Computed values

According to PBE0-D3(BJ)//ωB97X-D3(BJ), F⁺ fragment ion production via e⁻ + CH2FCH2 → C2H4 + F⁺ + 2e⁻ in the gas phase (parent molecule: 2-fluoroethyl radical) (remark: not checked against measurements) has a thermochemical onset at 0 K of 19.58 eV.
According to CCSD(T)//PBE0-D3(BJ), the gas-phase reaction ZrCp(NMe2)3 + NH3 → Zr(NH2)(NMe2)3 + CpH (remark: not checked against measurements; the barrier from the reactants' complex may be much higher) has a ΔH^‡ at 298 K for one step, referenced to isolated reactants of 134.3 kJ mol⁻¹.
At the HSE06 on r2SCAN geometries level, a Ga atom (bonded to 4 O at 1.81 to 1.88 Å) in amorphous form of InGaZnO4 (defect-free quenched configuration #4) (remark: such values missed their lab check; a learned potential made the glass; the sign means little, as η is near 1) shows a C_Q (e²qQ/h) of ⁷¹Ga of 16.5 MHz.
At the r2SCAN ΔSCF on r2SCAN+rVV10 geometries level, a surface Al atom (bonded to 6 Ru and 3 Al, and to C and S of the adsorbate; 0.2 Å below the adsorbate-free surface's top heavy atom) beside reacted thiophene (rearranged) on clean RuAl(110) (at a coverage of 1.00/nm²) (remark: its lab check passed, but had no case like this; its calibration, in a metal, may not carry over; other products may be lower) shows an Al 2p3/2 binding energy (referenced to the Fermi level, calibrated to one measured line) of 72.18 eV.
According to DFT-r2SCAN, a N_{i} center in ZnO (q = +3) (remark: metastable, as the same atoms form a lower defect) has an O Bader charge averaged over 2 atoms located 1.3 Å from the center of the defect of -0.70 e, a Bader charge on a single O atom at 2.5 Å from the defect centre of -1.24 e, a Zn Bader charge averaged over 3 atoms located 2.6 Å from the center of the defect of 1.26 e, a Bader charge on a single O atom at 2.6 Å from the defect centre of -1.24 e, a Bader charge on a single Zn atom at 2.7 Å from the defect centre of 1.31 e and a Zn Bader charge averaged over 2 atoms located 2.8 Å from the center of the defect of 1.26 e.
At the r2SCAN+rVV10 level, the band of the Si-O stretch of OH bonded to Si (mixed with the antisymmetric Mo-O stretch of O bonded to Mo and Si; Si-O stretch of O bonded to Mo and Si; the lower in wavenumber of 2 such; one mode per cell) at the reacting site after the step O-H* + O-MoCl4* → (O)2MoCl3* + HCl (earlier: MoCl5 binds at O-H and loses Cl as HCl) on amorphous SiO2 surface model (OH coverage = 4.1 nm⁻²) (cell area 1.5 nm²) (remark: such values missed their lab check in r2SCAN+rVV10; one small patch, and a learned potential made the glass; the product may have lower forms) shows a harmonic wavenumber of 936 cm^-1 and a harmonic wavenumber with deuterium substituted for hydrogen of 924 cm^-1.
At the RPBE//rev-vdW-DF2 level, adsorbed Ir atoms on the Si-terminated IrSi(011) facet (b < a < c setting) (surface cell area 1.57 nm²) (remark: not checked against measurements; the surface itself rearranges; lies above a mixture of thinner and denser layers in rev-vdW-DF2) shows an adsorbate formation energy averaged over the layer, 2.5 nm⁻², taking Ir(s) as the zero of energy for Ir of 0.96 eV, an adsorbate formation energy averaged over the layer, 5.1 nm⁻², taking Ir(s) as the zero of energy for Ir of 0.82 eV and an adsorbate formation energy averaged over the layer, 7.6 nm⁻², taking Ir(s) as the zero of energy for Ir of 0.74 eV.
At the ωB97M-V//r2SCAN+rVV10 level, GeH4 adsorbed on amorphous Al2O3 with 7.2 OH per nm² (coverage 0.90 per nm², intact) (remark: not checked against measurements; one small patch, and a learned potential made the glass; the surface is metastable, as it has a lower form) shows an adsorption energy E_ads (negative = exothermic) of -0.45 eV.
At the rev-vdW-DF2//r2SCAN+rVV10 level, the etch step (*Si)GeBr3 + HCl(g) → *SiH + GeBr3Cl(g) (HCl breaking the last Ge-Si back bond) on Si(111), with one H on each top Si atom (1.15 nm² cell) (remark: not checked against measurements) shows a ΔE_ads prior to reaction (< 0 when bound) of -0.25 eV, an overall reaction energy (isolated reactants to isolated products) of 0.31 eV, a ΔE_rxn from isolated reactants to adsorbed products (before desorption) of 0.06 eV and an E_des of the gaseous product of 0.25 eV.
At the rev-vdW-DF2 level, the reaction CH3CH(CH3)O* + NH3* → CH3CH(CH3)OH* + NH2* on N/Ti-terminated TiN(100) (remark: this method missed its lab check; the saddle has no imaginary mode on a rigid slab; the top lies below the separated reactants or products) shows an E_act vs. separately adsorbed reactants of 0.78 eV.
According to ωB97M-V//ωB97X-D3(BJ), the gas-phase dissociation TaF5(NH3)⁺ (in loosely held pieces) → TaF4(NH3)⁺ + F (remark: not checked against measurements) has an energy change on dissociation at 0 K of 2.04 eV.
At the HSE06 on r2SCAN geometries level, amorphous Nb2O5 with one added Mo atom (+5 charge state, Fermi level at the middle of the gap, averaged over supercells using the most stable site in each) (remark: not checked against measurements; a learned potential made the glass) shows a solution energy relative to a free Mo atom of -10.98 eV.
At the DFT-r2SCAN level, the vacancy-mediated jump of one Nb solute atom into an adjacent vacant Ru site in Ru in P63/mmc (2.64 Å hop along (0.33, 0.67, 0.5) in fractional coordinates) (remark: not checked against measurements) shows an activation barrier for the jump of 1.00 eV.
At the ωB97M-V//ωB97X-D3(BJ) level, gaseous InMe3(PMe3) (name: trimethyl(trimethylphosphine)indium) (remark: not checked against measurements; the ion is at best metastable) shows a vertical electron detachment energy of the weakly bound anionic fragment complex of 1.13 eV.
According to r2SCAN+rVV10, layered hexagonal Al0.67Sc0.33N alloyed with Mg and Hf (8.33% and 8.33% of the cation sublattice, respectively), flat layers imposed (fully relaxed, single Al24Sc16Hf4Mg4N48 SQS) has a mean atomic charge of Al from Bader analysis of 2.50 e, a mean atomic charge of Sc from Bader analysis of 1.88 e, a mean atomic charge of Hf from Bader analysis of 2.35 e, a mean atomic charge of Mg from Bader analysis of 1.70 e and a mean atomic charge of N from Bader analysis of -2.22 e.
According to rev-vdW-DF2, AlHF adsorbed on the Ir(111) surface (remark: a bond is so stretched that an adsorbate may be little more than its pieces) has a d(Al_ads–Ir_surf), shortest of 2.48 Å, a d(H_ads–Ir_surf), shortest of 1.62 Å and a r(Al–F) within the adsorbate of 1.65 Å.